According to HSE, TaAsO4 (P-1) has a theoretical E_gap of 3.9 eV.
At the HSE level, MgFePd2 (P4/mmm) shows a theoretical E_gap of 0.0 eV.
According to HSE, PbLuAuS3 (Cmcm) has a theoretical E_gap of 1.8 eV.
At the r²SCAN level, Y4NbN5 (I4) shows a theoretical E_gap of 0.0 eV.